crystal	case	theory	remark	Ga 2p core-level binding energy shift relative to the Ga average in the defect-free film [eV]
amorphous InGaZnO$_{4}$ quenched at 270 K/ps	Ga atom (neighbours O at 1.78, 1.86 and 1.90 Å; H at 1.60 Å; nearest metal Zn at 3.02 Å; 1.6 Å from the defect) at an O vacancy holding one H (charge +1; as H on metal; the missing O was bonded to 2 In and 2 Ga; nearest metals Ga at 1.9 Å, In at 2.2 Å, Ga at 2.6 Å, In at 2.8 Å and In at 3.5 Å)	LAK ΔSCF on r2SCAN geometries	not checked against measurements; a learned potential made the glass; without the cell's charged background, about 0.2 eV higher per unit of positive charge	-0.48